Calculated properties

crystal, symmetry, functional, result
cubic TlY3F10, No. 225, DD-r²SCANH with spin-orbit coupling, "smallest vertical gap relative to the band gap Eg, both from DD-r2SCANH 0.10 eV"
tetragonal ScPt4Zn11, No. 123, DFT (PBEsol), D_calc 11.33 g/cc; E_hull (compound itself excluded from the hull) 25 meV/atom; total density of states (TDOS) at EF 0.23 per eV per atom
tetragonal Pd13Be11Ga2, No. 123, DFT (r2SCAN), E_form -0.6 eV atom⁻¹
tetragonal GaGe2Bi, No. 122, HSE06 with spin-orbit coupling, HSE06 band gap reduction due to spin-orbit coupling 0.00 eV